Simulation summary

Compound & Space group & Case & Functional & Remark & Result & measured \\
\hline
orthorhombic ZrSi₃O₈ & Fmm2 & - & PBEsol & - & lowest zone-center optical phonon frequency (negative if imaginary) -63.48 cm^-1; ε∞ (isotropic average) 2.177; mean long-wavelength refractive index 1.475 & - \\
H₃OBr & - & two-dimensional structure & HSE06 & - & ionisation energy 8.3 eV & - \\
trigonal WMo₂CrN₄ & P3m1 & -1.5% biaxial strain parallel to (0001) & PBE & doubtful & mean atomic volume 9 Å^3/atom & - \\
tetragonal Al₂PSb & P-4m2 & ordered Pm structure with 67% unlike-atom pairs & PBEsol & - & calculated energy gap 0.5 eV & - \\
dolomite-type BaB2TiO6 & R-3 & - & WC & - & E_f -2.9 eV/atom & - \\
cubic Hf₃N₄ & I-43d & - & PBEsol & - & lowest zone-center optical phonon frequency (negative if imaginary) 57.26 cm^-1; ε∞ (isotropic average) 6.532; mean long-wavelength refractive index 2.556; birefringence n∥ − n⊥ relative to the optic axis 0.000 & - \\
CsCl-type MnPt & - & - & LDA & - & magnetic moment per atom 0.0 Bohr magnetons per atom & - \\
trigonal NbWC & P3m1 & - & PBE & - & average DOS within approximately ±0.2 eV of the Fermi level 0.365 states/eV per atom; mean Fermi speed 6.210 10⁵ m/s & - \\
tetragonal Zr₂N₂O & I4/mmm & pressure: 4.5 GPa & HSE06@PBE & - & calculated energy gap 2.9 eV & - \\
rhombohedral TiZr₂Se₆ & R-3 & - & rev-vdW-DF2 & - & mass density 5.433 g/cc; mean NN distance 2.611 Å; lattice parameter a 6.390 Å; cell length c 18.26 Å; average Zr-site bond length (6 nearest neighbors) 2.683 Å & - \\
hexagonal Nb₃Al₃C₅ & P6₃/mmc & - & PBEsol & - & mean atomic volume 11 Å^3/atom & - \\
cubic KLaSnRuO₆ & F-43m & - & MACE-MPA-0 (machine-learned potential) & without LO-TO splitting & highest optical phonon frequency at Γ 763 cm^-1 & - \\
rhombohedral CdGa₂O₄ & R3m & - & PBEsol & doubtful & orientationally averaged effective hole mass (harmonic average) 1.671 mₑ & - \\
β-GaSe & P6₃/mmc & - & PBE+D3(BJ) & - & lattice parameter a 3.770 Å; cell length c 15.94 Å; mass density 5.033 g/cc; mean NN distance 2.460 Å; shortest bond length from Ga to its first coordination sphere 2.443 Å; longest center-to-vertex distance in the Ga coordination polyhedron 2.476 Å & a = 3.755 Å (β (GaS type), β assignment uncertain), density 5.03 g/cm³ (hexagonal) \\
orthorhombic PbSn & F222 & -0.5% biaxial strain parallel to (100) & PBEsol & - & mean atomic volume 29 Å^3/atom & - \\
cubic Cu₃TaSe₄ & P-43m & lattice fixed to that of Cu₃TaS₄ & LDA & - & orientationally averaged effective hole mass (harmonic average) 0.492 mₑ & - \\